DFT results

Au₃InSb [P6̄m2]
functional: DFT (r2SCAN)
formation energy from the elements: 0.05 eV per atom

TiMoSb [I4mm]
functional: DFT (r2SCAN)
formation energy from the elements: -0.18 eV per atom

VRh [Cmmm]
functional: DFT (LDA)
formation energy from the elements: -0.41 eV per atom

Tl3SCl [C2/m]
functional: DFT (r2SCAN)
remark: doubtful: it includes the strain energy of another functional's geometry
formation energy from the elements: -0.69 eV per atom

AuPO₄ [I4̄]
functional: DFT (PBEsol)
formation energy from the elements: -1.31 eV per atom

LiCuAl2SeTe3 [P1]
functional: hybrid DFT (HSE06)
formation energy from the elements: -0.76 eV per atom

TiNbTaN₃ [Cm]
functional: DFT (LDA)
remark: doubtful: it includes the strain energy of another functional's geometry
formation energy from the elements: -1.90 eV per atom

InBi [P4/nmm]
functional: hybrid DFT (HSE06)
remark: doubtful: it includes the strain energy of another functional's geometry
formation energy from the elements: -0.03 eV per atom